compound, symmetry, case, method, remark, result
Ag8Zr, I4/mmm, -, DFT (LDA), -, electronic density of states near the Fermi level (within about 0.2 eV) 0.639 states/eV per atom
SrCaSnP2, Cmc21, on the lattice of SrCaZnP2, DFT-PBEsol, -, electronic density of states near the Fermi level (within about 0.2 eV) 0.168 states/eV per atom
tetragonal RuCo4Al5, P4/mmm, -, HISS, -, electronic density of states near the Fermi level (within about 0.2 eV) 0.127 states/eV per atom
AlNi2Cu5, C2/m, at 10 GPa, DFT-PBEsol, -, electronic density of states near the Fermi level (within about 0.2 eV) 0.380 states/eV per atom
tetragonal W5Ta, P4/mmm, ε_biax = +1% in the (001) plane, SG4, -, electronic density of states near the Fermi level (within about 0.2 eV) 0.389 states/eV per atom; total energy per atom referenced to zero strain 5.035 meV/atom; ⟨σ∥⟩ (tension positive) 5.106 GPa
TaTi5C4, P3m1, -, DFT (r2SCAN), -, electronic density of states near the Fermi level (within about 0.2 eV) 0.338 states/eV per atom; spin polarisation of the electronic states near the Fermi level 10.62 %; highest spin magnetic moment among all atomic sites 0.292 μ_B
tetragonal Sc2ZnSb4, P-4m2, ε_biax = +1.6% in the (001) plane, hybrid DFT (HSE06), "doubtful: the k-mesh, or the interpolation on it, may be too coarse", electronic density of states near the Fermi level (within about 0.2 eV) 0.252 states/eV per atom
rhombohedral Nb3Ti2Mo2, R-3m, at the lattice parameters of Nb3W2Mo2, DFT (r2SCAN), -, electronic density of states near the Fermi level (within about 0.2 eV) 1.087 states/eV per atom
PdAu2In, P3m1, -2.25% uniaxial strain along [11-20], DFT (LDA), -, electronic density of states near the Fermi level (within about 0.2 eV) 0.375 states/eV per atom; average electron speed at the Fermi level 7.213 10⁵ m/s
trigonal Hf2CoCu3Al2, P3m1, -, BLYP, -, electronic density of states near the Fermi level (within about 0.2 eV) 0.548 states/eV per atom
hexagonal Sc3O, P6322, ε_biax = +1.5% in the (0001) plane, v2-sregTM, -, electronic density of states near the Fermi level (within about 0.2 eV) 1.372 states/eV per atom
orthorhombic Ca3Zn3Hg, Imm2, -, DFT (r2SCAN), -, electronic density of states near the Fermi level (within about 0.2 eV) 0.686 states/eV per atom
AlSe2, P63/mmc, -, DFT (LDA), doubtful, electronic density of states near the Fermi level (within about 0.2 eV) 0.370 states/eV per atom
Co3N, P6322, -1% biaxial strain in the (11-20) plane, hybrid DFT (HSE06), -, electronic density of states near the Fermi level (within about 0.2 eV) 0.098 states/eV per atom; spin polarisation of the electronic states near the Fermi level 28.65 %; highest spin magnetic moment among all atomic sites 1.470 μ_B
orthorhombic PdS2, Pnnm, -, HSEsol, -, electronic density of states near the Fermi level (within about 0.2 eV) 0.362 states/eV per atom
rhombohedral CuGeO3, R3c, -, TM, -, electronic density of states near the Fermi level (within about 0.2 eV) 0.422 states/eV per atom; spin polarisation of the electronic states near the Fermi level -99.99 %; highest spin magnetic moment among all atomic sites 0.636 μ_B
Co2Pt2PdNi, P4mm, -, BLYP, -, electronic density of states near the Fermi level (within about 0.2 eV) 1.081 states/eV per atom; spin polarisation of the electronic states near the Fermi level -63.96 %; highest spin magnetic moment among all atomic sites 1.851 μ_B
orthorhombic ZrSeTe, Immm, at 4.5 GPa, r2SCAN+D3(BJ), -, electronic density of states near the Fermi level (within about 0.2 eV) 0.641 states/eV per atom
rhombohedral CuGeNS, R3m, -, HLE17, -, electronic density of states near the Fermi level (within about 0.2 eV) 0.113 states/eV per atom
rhombohedral Ni2CuAl4, R-3m, -, DFT (LDA), -, electronic density of states near the Fermi level (within about 0.2 eV) 0.342 states/eV per atom
orthorhombic In3Al2N3Sb2, Imm2, -, DFT (r2SCAN), -, electronic density of states near the Fermi level (within about 0.2 eV) 0.171 states/eV per atom
trigonal Ag8Cu, P-3m1, -, HSEsol, -, electronic density of states near the Fermi level (within about 0.2 eV) 0.229 states/eV per atom
orthorhombic Ni5PdGe3, Amm2, -, DFT-PBEsol, -, electronic density of states near the Fermi level (within about 0.2 eV) 0.327 states/eV per atom
orthorhombic Ti3Sn, Cmcm, at 12 GPa, revTPSS, -, electronic density of states near the Fermi level (within about 0.2 eV) 0.826 states/eV per atom
orthorhombic MoCu5, Cmmm, -, DFT-PBEsol, -, electronic density of states near the Fermi level (within about 0.2 eV) 0.529 states/eV per atom
orthorhombic Sc3ZnC, Cmcm, at the lattice parameters of Sc3ZnO, DFT (r2SCAN), -, electronic density of states near the Fermi level (within about 0.2 eV) 1.061 states/eV per atom
beta1-Cu3Al, Fm-3m, "+1.5% biaxial strain in (110), no Poisson relaxation", SCAN+rVV10, -, electronic density of states near the Fermi level (within about 0.2 eV) 0.256 states/eV per atom; average electron speed at the Fermi level 12.19 10⁵ m/s; total energy per atom referenced to zero strain 2.947 meV/atom; ⟨σ∥⟩ (tension positive) 4.704 GPa
Ta3Cr5, Cmmm, -1.5% uniaxial strain along [010], OFR2, -, electronic density of states near the Fermi level (within about 0.2 eV) 0.697 states/eV per atom; total energy per atom referenced to zero strain 1.797 meV/atom; uniaxial stress (tension positive) -2.759 GPa
Zr2Au2Al3Ga, Fmmm, -, DFT-PBEsol, -, electronic density of states near the Fermi level (within about 0.2 eV) 0.403 states/eV per atom
tetragonal Pt2Si, I4/mmm, ε_biax = +3.6% in the (100) plane, DFT-PBEsol, -, electronic density of states near the Fermi level (within about 0.2 eV) 0.255 states/eV per atom; average electron speed at the Fermi level 10.93 10⁵ m/s; total energy per atom referenced to zero strain 23.61 meV/atom; ⟨σ∥⟩ (tension positive) 6.229 GPa
tetragonal ScSbS, P4/nmm, -, DFT-PBEsol, -, electronic density of states near the Fermi level (within about 0.2 eV) 0.114 states/eV per atom
tetragonal Pt3Ni3GeSi2, I-4m2, -, DFT (r2SCAN), -, electronic density of states near the Fermi level (within about 0.2 eV) 0.316 states/eV per atom